DFT results

the gas-phase ion-pair formation e⁻ + Hf(OiPr) → Hf⁺ + OiPr⁻ + e⁻ was studied in CCSD(T)//ωB97X-D3(BJ) (remark: not checked against measurements; an atom's spin-orbit lowering may be too small), where its thermodynamic threshold energy at 0 K equals 10.05 eV.
Within r2SCAN-D4/SMD//B3LYP-D4, the wet-etch step in which HF and H$_3$O⁺ in water jointly break the Sc-O bond of the Sc$_2$O$_3$ cluster model ScF$_2$(H$_2$O)-OSc(OH)$_2$(H$_2$O) (pathway via initial coordination of the entering group to the metal, an alternative to the lowest one located, 3 additional explicit waters, preassembled etchant at 1 mol/L) (remark: this method missed its lab check; the metal has fewer neighbors than in many solids, so may react far more easily than its film; the metal may hold too few waters; ωB97M-V's barriers on metals are below measured ones; forms with a further bridge, which can be much lower, were left out) is found to have an activation free energy at 25 °C (largest rise from the reactants or any earlier minimum) of 40.0 kJ mol⁻¹.
Within r²SCAN, one F atom replacing one O atom in amorphous In-Ga-Zn oxide (In:Ga:Zn atomic ratio 4:2:3) (charge -1, as a fluoride ion, with two electrons trapped near it, with F bonded to Zn at 2.12 Å, In at 2.14 Å, In at 2.37 Å) (remark: a learned potential made the glass; in a larger cell the conduction band may take its electrons) is found to have a maximum harmonic wavenumber ν̃_max of the defect atoms, host held fixed of 362 cm-1 and a Bader charge of that F of -0.79 e.
Within ωB97M-V//ωB97X-D3(BJ), the gas-phase dissociation BeF⁺ → Be + F⁺ (remark: not checked against measurements) is found to have a D(0 K) of 14.19 eV.
Within harmonic transition-state theory on rev-vdW-DF2, the reaction Ru(chd)(CO)3* → Ru(chd)(CO)2* + CO* on Ru(0001) precovered with 10.1 H per nm² (1.59 nm² cell, chd: 1,3-cyclohexadiene) (remark: this method missed its lab check on clean surfaces' barriers; the search may have missed a lower arrangement of the layer; no saddle was found on the path; may be too fast, as any rise to the separated fragments isn't counted) is found to have a common logarithm of the reaction probability per surface collision from the gas phase at 300 °C, layer blocking not included of 0.0.
Within r²SCAN, IrTi in P4/mmm (r2SCAN-relaxed structure) (remark: the lattice has imaginary phonons at 295 K in one or more functionals) is found to have an areal ballistic conductance for transport normal to the (001) plane of 1.19 ×10¹⁵ S/m², an areal ballistic conductance for transport normal to the (100) plane of 0.930 ×10¹⁵ S/m², an areal ballistic conductance for transport normal to the (110) plane of 0.947 ×10¹⁵ S/m², an areal ballistic conductance for transport normal to the (101) plane of 1.16 ×10¹⁵ S/m² and an areal ballistic conductance for transport normal to the (111) plane of 1.12 ×10¹⁵ S/m².
Within DD-r2SCAN, an Ir$_\text{i}$ center in monoclinic hafnium dioxide in P2$_1$/c (overall spin moment 1 μB when the defect charge is 0, 0 μB when it is -1, metastable arrangement when it is -1) (remark: one charge is never the lowest (negative U)) is found to have a ΔQ (0/-1) of 3.76 amu^½ Å and a largest single-atom relaxation between charge states 0 and -1 of 0.29 angstrom.
Within LC-ωPBE-D3(BJ)/SMD//B3LYP-D4, the aqueous reaction Si(NH$_2$)$_3$-OSiH$_3$ + H2O (Si-O bond cleavage, silicon oxynitride cluster model) (extra explicit H2O: 3, medium: pure water, mechanism: associative) (remark: this method missed its lab check; in ωB97M-V/SMD it lies below a neighboring minimum, so is no barrier from that side) is found to have a G(TS2, 2 H transfers) − G(separated reactants) at 25 °C of 58.7 kJ mol⁻¹.